| Compound | Space group | Case | Theory | Remark | Isotropic hyperfine constant a of the ¹H nucleus [MHz] | Axial component b of the ¹H hyperfine tensor (with A∥ = a + 2b) [MHz] | ∫(ρ↑ − ρ↓) dV over the atom's Voronoi cell [electrons] |
|---|---|---|---|---|---|---|---|
| β-Si3N4 | P63/m | B on Si's site next to interstitial H, charge -1, spin 1/2, about C1 symmetry, nucleus: H with 3 N at 2.35 to 2.50 Å and 2 Si at 2.57 to 2.63 Å, part of the defect and with the most spin | DD-PBE0 on HSE06 geometries | this charge is never the stable one | 1355 | -1.24 | 0.798 |
| 4H-SiC | P6_3mc | boron atom occupying a carbon lattice site adjacent to a hydrogen interstitial defect, 4H polytype, charge -1, spin 1/2, on the quasi-cubic site of C, about Cs symmetry, nucleus: H with 1 B at 1.31 Å and 2 Si at 1.68 to 1.70 Å, part of the defect and with the most spin | r2SCAN on HSE06 geometries | this charge is never the stable one | 171 | 7.26 | 0.155 |